First-principles data

[PBE+D3(BJ)] rhombohedral PbSiAs2 (space group R3m), (0001) in-plane biaxial strain of +0.75%: (0001) out-of-plane strain = -0.177 %
[PBE] Fe3PtNi3 (space group R3m), +2.4% biaxial strain in the (0001) plane: (0001) out-of-plane strain = -1.970 %